## Ir7Rh [No. 225]
r²SCAN results
electron-phonon interaction constant lambda: 0.433
conduction-electron mean free path at 300 K: 7.649 nm

## AgCu4Sn [F-43m]
r²SCAN results
electron-phonon interaction constant lambda: 0.476
conduction-electron mean free path at 300 K: 8.892 nm

## LaNi4Ga [No. 65]
r²SCAN results
electron-phonon interaction constant lambda: 0.164
conduction-electron mean free path at 300 K: 11.07 nm

## CuAsS [No. 31], using the NiAsS cell parameters
r²SCAN results
electron-phonon interaction constant lambda: 0.518
conduction-electron mean free path at 300 K: 5.735 nm